{"compound": "Ga3AlSbAs3", "space_group": "P3m1", "method": "optB88-vdW", "G_VRH [GPa]": 34.90, "VRH Young's modulus [GPa]": 86.56, "single-crystal elastic constant C11 [GPa]": 106.1, "single-crystal elastic constant C12 [GPa]": 36.92, "single-crystal elastic constant C13 [GPa]": 22.04, "single-crystal elastic constant C33 [GPa]": 125.3}